Computed values

| crystal | symmetry | theory | remark | magnetization M [μB/atom] |
|---|---|---|---|---|
| triclinic YTi7Nb8C16 | P-1 | r²SCAN | - | 0.0 |
| monoclinic GaAl2P3 | Cc | HSE06 | - | 0.0 |
| orthorhombic BaMg2Pt | Cmcm | r²SCAN | - | 0.0 |
| cubic Pb15MgTe16 | Im-3m | HSEsol | - | 0.0 |
| monoclinic Sb3O4F | P2_1/c | r2SCAN+rVV10 | - | 0.0 |
| cubic HfNi4Au | F-43m | GGA-PBEsol | - | 0.0 |
| tetragonal MgCdTe2 | P-4m2 | r2SCANh | - | 0.0 |
| orthorhombic MnIn8V7O32 | Fmm2 | r²SCAN | the magnetic order is undecided | 0.0 |
| Zn2FeV3O11 | P-1 | HSE06 | - | 0.0 |
| lanthanum dititanate pyrochlore | - | r²SCAN | - | 0.0 |
| monoclinic Cu2HgSiTe2Se2 | C2 | r2SCAN+rVV10 | - | 0.0 |
| monoclinic TiV5C3 | C2/m | r²SCAN | - | 0.0 |